compound  symmetry  functional  result
SnAl2Li6  P-3m1  r2SCAN  magnetization M 0.00 Bohr magnetons per atom
CsSH  I4/m  HSE06  computed bandgap energy 4.56 eV